{"compound": "LiBaSrO6At", "space_group": "F-43m, cubic", "method": "PET-MAD-S 1.6 (machine-learned potential)", "volume per atom [Å^3/atom]": 13.8}
{"compound": "Au2PbGa2", "space_group": "P63/mmc, hexagonal", "method": "HSE06", "formation energy from the elements [eV/atom]": -0.15}
{"compound": "SrAuSeF", "space_group": "P4/nmm, tetragonal", "method": "HSE06", "CBM effective mass [mₑ]": 0.27}
{"compound": "SrC4O4", "space_group": "I41/amd, tetragonal", "method": "PBEsol", "volume per atom [Å^3/atom]": 15.0}
{"compound": "Cu2SnTe3", "space_group": "Imm2, orthorhombic", "system": "(010) in-plane biaxial strain of +0.5%", "method": "optB88-vdW", "near-Fermi-level density of states (DOS, window half-width ≈ 0.2 eV) [states/eV per atom]": 0.219, "strain-induced change in total energy [meV atom⁻¹]": 0.465, "mean in-plane stress σ_∥ (positive = tensile) [GPa]": 0.394}
{"compound": "PbHgTe2", "space_group": "C2/m", "method": "PBEsol", "volume per atom [Å^3/atom]": 30.1}
{"compound": "Sn4SO7", "space_group": "R3", "system": "on the lattice of Pb4SO7", "method": "r²SCAN", "remark": "doubtful: so small a gap may close between the k-points", "calculated E_g [eV]": 0.02}
{"compound": "AgNiCuAl", "space_group": "Pmmm, orthorhombic", "method": "EAM (force field)", "remark": "doubtful: it relaxed to a cell whose proportions differ from the given one's by over 8%", "softest optical mode frequency at q = 0 (negative if unstable) [1/cm]": 115.6}
{"compound": "Hf3Mo4N7", "space_group": "C2/m, monoclinic", "method": "PBEsol", "remark": "without LO-TO splitting", "ω_max(Γ) [1/cm]": 655}
{"compound": "In2SnGeSe4", "space_group": "P2/m, monoclinic", "method": "HSE06", "remark": "doubtful: it includes the strain energy of another functional's geometry", "formation energy from the elements [eV/atom]": -0.34}
{"compound": "Rb4ZrTiAs4", "space_group": "I222, orthorhombic", "method": "DD-RSH-CAM", "calculated minimum direct band gap [eV]": 1.327}
{"compound": "YNi3Si2", "space_group": "P6/mmm, hexagonal", "system": "lattice fixed to that of YRh3Si2", "method": "HSE06", "total magnetic moment per atom [Bohr magnetons per atom]": 0.23}